First-principles data

Compound & Space group & Method & Result \\
\hline
orthorhombic Co3Ge2 & Pnma & DFT-r2SCAN & net spin moment 0.00 μ_B/atom \\
orthorhombic CsAsSeS5 & Pmn21 & r2SCAN+rVV10 & calculated bandgap energy 2.17 eV \\